{"compound": "MgZn₇Se₈", "space_group": "F4̄3m", "system": "palladium incorporated on the zinc sublattice, ordered-alloy cell, site 4b, Se coordination number 4, mean interatomic distance to these Se atoms 2.47 Å", "method": "hybrid DFT (HSE06)", "nearest-neighbour Pd–Se distance, charge state +1 [Å]": 2.49, "distance of the Pd atom from the lattice site, charge +1 [Å]": 0.04, "nearest-neighbour Pd–Se distance, charge state 0 [Å]": 2.50, "distance of the Pd atom from the lattice site, charge 0 [Å]": 0.09, "nearest-neighbour Pd–Se distance, charge state -1 [Å]": 2.49, "distance of the Pd atom from the lattice site, charge -1 [Å]": 0.03}